[PBEsol on HSE06 geometries] 4H-SiC (P63mc), B on C's site next to B on C's site, 4H polytype, charge +1, spin 1/2, on the quasi-cubic site of C and the quasi-cubic site of C, about C1 symmetry, nucleus: C with 4 Si at 1.88 to 1.90 Å, 2.97 Å from the atom with the most spin (remark: probably depends on the cell's size): isotropic ¹³C hyperfine coupling constant = 11.9 MHz, ¹³C anisotropic hyperfine parameter b (A∥ = a + 2b) = 9.16 MHz, net unpaired spin inside the atomic Voronoi polyhedron = 0.087 electrons
[DD-PBE0 on HSE06 geometries] C (Fd-3m), Cu on C's site, charge -1, spin 1, about C2v symmetry, nucleus: C with 3 C at 1.50 Å and 1 Cu at 1.81 Å, 1.81 Å from the atom with the most spin, mean of 2 alike: isotropic ¹³C hyperfine coupling constant = 42.5 MHz, ¹³C anisotropic hyperfine parameter b (A∥ = a + 2b) = 20.9 MHz, net unpaired spin inside the atomic Voronoi polyhedron = 0.336 electrons
[PBEsol on HSE06 geometries] beta-Si3N4, point defect C_{Si}, charge -3, spin 1/2, about C1 symmetry, nucleus: C with 2 N at 1.45 Å and 1 Si at 1.94 Å, part of the defect and with the most spin (remark: this charge is never the stable one): isotropic ¹³C hyperfine coupling constant = 159 MHz, ¹³C anisotropic hyperfine parameter b (A∥ = a + 2b) = 66.6 MHz, net unpaired spin inside the atomic Voronoi polyhedron = 0.615 electrons